DFT results

crystal & symmetry & case & experiment & theory & remark & result \\
\hline
a free-standing (011) film of 8 cation layers cut from monoclinic (P21/c) Hf0.5Zr0.5O2 & - & Hf and Zr in alternate planes, with 1 HCl taken up on each face per 38 Å² cell & - & LDA on r²SCAN+rVV10 geometries & not checked against measurements & surface energy (mean of both faces, relative to the crystal and free HCl at 0 K) 0.56 J m-2; excess energy over the bulk monoclinic (P21/c) polymorph and free HCl molecules at 0 K 165.2 meV per cation; mean HCl uptake energy per molecule, relative to the adsorbate-free film (negative if downhill) -2.801 eV \\
a free-standing (-201) film of 6 cation layers cut from β (C2/m) Ga2O3 & - & indexed on a 12.2 × 3.0 × 5.8 Å cell, 2×1 cell, with 1 × (O replaced by 2 Cl) on each face per 45 Å² cell & - & r²SCAN+rVV10 & not checked against measurements & surface energy (mean of both faces, relative to the crystal and free HCl and H2O at 0 K) 0.63 J m-2; energy relative to the bulk β (C2/m) phase and free HCl and H2O at 0 K 146.0 meV per cation; ΔE$_{rxn}$ per O exchanged for 2 Cl (clean-slab reference, HCl consumed, H$_2$O formed, negative if favored) -1.861 eV; size of the vacuum-level shift from one face to the other 0.00 eV; ionization potential change ΔI compared with the bare slab (bulk valence band top to vacuum level, both faces averaged) 0.62 eV \\
free-standing α-PbO$_2$-type (Pbcn) GeO$_2$(110) slab with 4 cation layers & - & indexed on a 4.3 × 5.3 × 4.8 Å cell, with 2 H2O taken up on each face per 33 Å² cell & - & PBEsol on r²SCAN+rVV10 geometries & the same calculation in r2SCAN+rVV10 missed its lab check & surface energy (mean of both faces, relative to the crystal and free H2O at 0 K) -0.55 J m-2; mean H$_2$O uptake energy per molecule, relative to the adsorbate-free film (negative if downhill) -1.880 eV \\
Pbcn ZrO$_2$ (100) slab in vacuum (6 cation layers) & - & indexed on a 5.0 × 5.6 × 5.2 Å cell, with 1 × (O replaced by 2 F) on each face per 29 Å² cell & - & HSE06 on r²SCAN+rVV10 geometries & not checked against measurements; the Pbcn crystal isn't quite a minimum & surface energy (mean of both faces, relative to the crystal and free HF and H2O at 0 K) 0.42 J m-2; relative energy (references: monoclinic P21/c bulk, free HF and free H$_2$O, 0 K) 238.5 meV per cation; size of the vacuum-level shift from one face to the other 0.02 eV \\
cubic Pt (platinum) & Fm$\bar{3}$m, No. 225 & (465) surface plane, unreconstructed, vicinal to (111) & Pt (Fm-3m): mean surface energy = 2.28 J/m² (at the melting point) & RPBE on rescaled PBEsol geometries & not checked against measurements & surface energy 1.37 J m-2 \\
TiN & Fm-3m & (335) surface, unreconstructed, vicinal to Ti-ended (111), lowest-energy edge termination in PBEsol at midway chemical potentials, whose least coordinated atom is N with 3 neighbours, with 1.3 more N atoms per period than the crystal and its terraces would have & - & RPBE on rescaled PBEsol geometries & not checked against measurements & surface energy (chemical potentials midway between the pure elements' limits) 2.67 J m-2 \\
hexagonal Co (cobalt metal) & P6$_3$/mmc, No. 194 & (10$\bar{1}$2) surface plane, unreconstructed, terrace ending in a close pair of planes, vicinal to (10-11), lowest-energy edge termination in PBEsol, whose least coordinated atom is Co with 7 neighbours & Co (phase not stated): mean surface energy = 1.95 J/m² (at melting point) & r²SCAN+rVV10 on rescaled PBEsol geometries & not checked against measurements & surface energy 2.95 J m-2 \\
vacuum-separated HfO$_2$ ($\bar{1}$01) slab containing 8 cation layers and constructed from the monoclinic structure (space group P21/c) & - & with 3 NH3 taken up on each face per 35 Å² cell & - & one-shot HSE06 on r²SCAN+rVV10 orbitals and geometries & not checked against measurements & surface energy (mean of both faces, relative to the crystal and free NH3 at 0 K) 0.30 J m-2; excess energy over the bulk monoclinic (P21/c) polymorph and free NH$_3$ molecules at 0 K 80.0 meV per cation \\